1. CaBr2Cl2 (space group P-1): PET-MAD-S 1.6 (machine-learned potential) shear modulus (VRH average) 6.67 GPa, Hill Young's modulus E_H 17.42 GPa, highest zone-center phonon frequency of the computed cell 300.1 cm^-1, ΔH_mix relative to CaCl4 (P-1) and CaBr4 (P-1) -15.87 meV atom⁻¹, Poisson's ratio (Voigt–Reuss–Hill average) 0.305, aggregate compressional wave velocity V_P 2.792 km s⁻¹
2. Ti5Cu3 (space group No. 115): r2SCAN mean atomic volume 14.7 Å³/atom
3. HfZr2CN2 (space group I4mm): PET-OMAD-S (machine-learned potential) shear modulus (VRH average) 151.5 GPa, Hill Young's modulus E_H 374.4 GPa, C11 431.7 GPa, C12 187.1 GPa, C13 96.03 GPa, C33 502.4 GPa
4. AuIn2SbTe2 (space group I-4m2): rev-vdW-DF2 softest optical mode frequency at q = 0 (negative if unstable) 18.76 cm^-1
5. Cd2Zn3S2Se3 (space group Imm2): r2SCAN (remark: without LO-TO splitting) top zone-centre optical mode 301 cm^-1
6. Mo5Nb3 (space group No. 123): MS-PBEl calculated energy band gap 0.00 eV
7. MnSb2 (space group I4/mcm): MACE-MPA-0 (machine-learned potential) (remark: without LO-TO splitting) top zone-centre optical mode 123 cm^-1
8. HgAg2SiTe4 (space group No. 121): PET-OMat-S+D3(BJ) (machine-learned potential) (remark: without LO-TO splitting) top zone-centre optical mode 343 cm^-1